formula & symmetry & method & result \\
\hline
ordered Ba$_{0.25}$Ca$_{0.75}$S & Cmmm & HSE06 & calculated direct band gap 3.242 eV; polycrystalline shear modulus in the Voigt-Reuss-Hill approximation 35.38 GPa; aggregate Young's modulus Y (VRH) 87.27 GPa; Voigt-Reuss-Hill Poisson ratio ν$_{VRH}$ 0.233; isotropic aggregate V$_P$ 5.703 km/s; speed of sound (shear waves, polycrystal) 3.364 km/s \\
MgGeIn$_2$Sb$_2$O$_8$ & Cm & PBEsol & formation energy from the elements -1.52 eV atom⁻¹ \\